Within DFT-r2SCAN, an O atom (bonded to 2 Ga and 1 Zn; 3.34 Å from the defect) at an O vacancy (charge 0; the missing O was bonded to 1 In, 1 Ga and 1 Zn; nearest metals Ga at 1.7 Å, Zn at 1.9 Å, In at 2.4 Å, Zn at 3.0 Å and Zn at 3.5 Å) in amorphous multicomponent oxide with In, Ga and Zn cations in a mole ratio of 4:2:3 (remark: such values missed their lab check; a learned potential made the glass) is found to have a quadrupole coupling C_Q of ¹⁷O of 4.58 MHz and a field-gradient asymmetry η of 0.35.
Within HSE06 on r2SCAN geometries, an O atom (bonded to 1 In and 2 Ga; 2.88 Å from the defect) at an O vacancy holding two H (charge 0; as two H on metals; the missing O was bonded to 2 In and 2 Ga; nearest metals Ga at 1.8 Å, In at 2.3 Å, Ga at 2.5 Å, In at 2.6 Å and Ga at 3.5 Å) in amorphous In-Ga oxide (In:Ga = 3:1) (remark: such values missed their lab check; a learned potential made the glass) is found to have a quadrupole coupling C_Q of ¹⁷O of 3.88 MHz.